Computed values

revPBE run on ordered Sn₀.₂₅Si₀.₇₅ (Pmma) finished: ΔHf = 0.11 eV/atom